{"formula": "amorphous InGaZnO4 (cooled at 270 K/ps)", "case": "O atom (of those within 4 Å) whose 1s level changes most at an O vacancy (charge +2)", "xc": "HSE06 ΔSCF on r²SCAN geometries", "remark": "not checked against measurements; a learned potential made the glass; without the cell's charged background, about 0.2 eV higher per unit of positive charge; some sites aren't minima in HSE06; some sites include a lasting rearrangement of the glass", "site-averaged O 1s CLS in 1 In + 1 Ga + 2 Zn coordination (5 sites, site BE minus mean O BE in the defect-free film) [eV]": 0.64}
{"formula": "MgO", "sg": "Fm-3m", "case": "in shear on (110) along [001], other stresses relaxed", "xc": "DFT (PBEsol)", "remark": "not checked against measurements; in r2SCAN an instability sets in before the peak", "engineering shear strain at peak shear stress [%]": 33.5}
{"formula": "N on the O sublattice at the 180° domain boundary on (010) in polar orthorhombic Hf0.5Zr0.5O2 (Pca2_1, No. 29)", "case": "with the tetragonal pattern kept and the polar layers in register, cations ordered in planes that alternate along c, at +1% biaxial strain across the polar axis, charge -1, defect at (0.25, 0.75, 0.25) of the non-polar parent's cell, 3-fold O site, one defect per 53 Å² of wall", "xc": "r²SCAN on r²SCAN+rVV10 geometries", "remark": "not checked against measurements; the wall slides freely from some places; the wall is held partway through a step, so it depends on the defects' spacing; uncorrected for its images' field, which can attract the wall", "binding energy of the defect to the domain wall, positive for attraction [eV]": 0.148}
{"formula": "hexagonal GaN", "case": "Bi_Ga", "xc": "DD-RSH-CAM", "remark": "spin-orbit coupling matters here, and is left out", "(2+/1+) CTL above the VBM [eV]": 1.82, "(2+/1+) CTL below the CBM [eV]": 1.81, "(1+/0) CTL above the VBM [eV]": 2.50, "donor ionization energy (1+/0) [eV]": 1.13}
{"formula": "α-cristobalite SiO2(101) with 2.4 OSiMe3 and 2.4 OH per nm²", "case": "surface C atom (bonded to 3 H, and to C of the adsorbate; 0.2 Å below the adsorbate-free surface's top heavy atom) beside reacted acetic acid (turned into C3H7O2 (with CH3 from the slab, on Si)), coverage 0.61 per nm²", "xc": "r²SCAN on r²SCAN+rVV10 geometries", "remark": "one of several forms of this termination; other products may be lower", "atoms-in-molecules (AIM) charge on C in the ground state [e]": 0.02, "Bader charge on C in the core-hole state, including the charge of the hole [e]": -1.10}
{"formula": "the gas-phase dissociation SnH2(NH2)2 → SnH(NH2)2 + H", "xc": "B2GP-PLYP-D3(BJ)//ωB97X-D3(BJ)", "remark": "not checked against measurements", "bond dissociation energy at 0 K [eV]": 2.96}
{"formula": "Ru", "sg": "P63/mmc", "case": "(11-28) surface, unreconstructed, vicinal to (0001)", "xc": "RPBE on rescaled PBEsol geometries", "remark": "not checked against measurements", "γ_surf [J/m²]": 2.8}
{"formula": "isolated neutral Hg–Tl atom pair", "case": "pair energy minus the sum of the isolated-atom energies, lowest state found", "xc": "scalar-relativistic LDA", "remark": "not checked against measurements", "pair interaction energy at an interatomic distance of 0.45 Å [eV]": 8359.0, "pair interaction energy at an interatomic distance of 0.5 Å [eV]": 5830.3, "pair interaction energy at an interatomic distance of 0.6 Å [eV]": 3085.4, "pair interaction energy at an interatomic distance of 0.7 Å [eV]": 1754.6, "pair interaction energy at an interatomic distance of 0.8 Å [eV]": 1039.1, "pair interaction energy at an interatomic distance of 0.9 Å [eV]": 637.3}